Simulation summary

r2SCAN meta-GGA gives a substitutional Be impurity at the Ti site (Be_Ti) in rutile (TiO2) a distance from the Be atom to its nearest neighbour, O (charge +2) of 1.59 Å, a displacement of the Be atom from the lattice site (charge +2) of 0.85 Å, a distance from the Be atom to its nearest neighbour, O (charge -2) of 1.55 Å and a displacement of the Be atom from the lattice site (charge -2) of 1.07 Å. r2SCAN meta-GGA predicts that Be on Si's site in α-quartz SiO2 [P3221] (remark: this charge state isn't settled) has a distance from the Be atom to its nearest neighbour, O (charge +3) of 1.53 Å, a displacement of the Be atom from the lattice site (charge +3) of 2.23 Å, a distance from the Be atom to its nearest neighbour, O (charge +2) of 1.46 Å, a displacement of the Be atom from the lattice site (charge +2) of 1.84 Å, a distance from the Be atom to its nearest neighbour, O (charge 0) of 1.58 Å and a displacement of the Be atom from the lattice site (charge 0) of 0.06 Å. r2SCAN meta-GGA predicts that a substitutional Be impurity at the Mg site (Be_Mg) in cubic MgO [No. 225] has a distance from the Be atom to its nearest neighbour, O (charge +1) of 1.62 Å and a displacement of the Be atom from the lattice site (charge +1) of 0.64 Å. HSE06 hybrid DFT predicts that a substitutional Be impurity at the In site (Be_In) in rhombohedral ZnInGaO4 [No. 160] has a distance from the Be atom to its nearest neighbour, O (charge +3) of 1.62 Å, a displacement of the Be atom from the lattice site (charge +3) of 0.80 Å, a distance from the Be atom to its nearest neighbour, O (charge +2) of 1.64 Å, a displacement of the Be atom from the lattice site (charge +2) of 0.72 Å, a distance from the Be atom to its nearest neighbour, O (charge +1) of 1.67 Å and a displacement of the Be atom from the lattice site (charge +1) of 0.63 Å.